First-principles data

a Si DB with three C nearest neighbours near the interface of SiO2/4H-SiC, polar faces (0.8 Å into the 4H-SiC from interface 1, the Si face, (0001), of 4H-SiC against SiO2, total charge 0, reaction: Si• + HF → Si-F + H) was studied in LC-ωPBE (remark: one path at one site in one model; the released atom ends up bonded, not free; not checked against measurements), where its IS energy referenced to the separated reactants, neutral dangling bond and gas-phase HF equals -0.24 eV, its EFS relative to neutral DB + HF(g) equals -2.15 eV and its asymptotic reaction energy (separated reactants to separated products) equals -0.06 eV.
a silicon dangling bond with back bonds to two oxygen atoms and one silicon atom near the interface of SiO2 with Si0.75Ge0.25(110) strained to match the silicon lattice (1.4 Å into the amorphous SiO2 from interface 1, total charge 0, reaction: Si• + HF → Si-F + H) was studied in r2SCAN+rVV10 (remark: one path at one site in one model; not checked against measurements), where its IS energy referenced to the separated reactants, neutral dangling bond and gas-phase HF equals 0.05 eV, its energy at the top of the minimum-energy path relative to the unreacted neutral dangling bond and isolated HF equals 0.83 eV, its EFS relative to neutral DB + HF(g) equals -0.90 eV and its asymptotic reaction energy (separated reactants to separated products) equals -0.76 eV.